{"compound": "CaBi2O6", "space_group": "Pnma, no. 62", "method": "DFT-r2SCAN", "elastic shear modulus [GPa]": 57, "elastic modulus (E) [GPa]": 146}
{"compound": "arsenopyrite-type RuSbTe", "space_group": "P21/c", "method": "r²SCAN+rVV10", "elastic shear modulus [GPa]": 80, "elastic modulus (E) [GPa]": 196}
{"compound": "quadruple perovskite YCu3Fe4O12", "space_group": "Im-3", "method": "r²SCAN+U", "elastic shear modulus [GPa]": 102, "elastic modulus (E) [GPa]": 264}
{"compound": "Ca3Hf5C5O3", "space_group": "P4/mmm", "method": "DFT-r2SCAN", "elastic shear modulus [GPa]": 140, "elastic modulus (E) [GPa]": 333}